formula & theory & d_min(C–Ru), adsorbate C to surface Ru [Å] & maximum C-C bond length within the adsorbate [Å] \\
\hline
C6H6/Ru(10-11) & rev-vdW-DF2 & 2.16 & 1.47 \\